Calculated properties

At the r2SCAN+rVV10 level, AgSr (Pnma) shows a net transport spin polarization along the majority-spin direction of 0.0 %, an rms Fermi velocity of 5.14 10⁵ m/s, a smallest unscreened plasma frequency for any polarisation direction of 2.91 eV, a ρ × λ of 22.4 10⁻¹⁶ Ω m², a ρλ along the best axis of 18.6 10⁻¹⁶ Ω m² and a resistivity–mean free path product along the least favorable axis of 30.1 10⁻¹⁶ Ω m².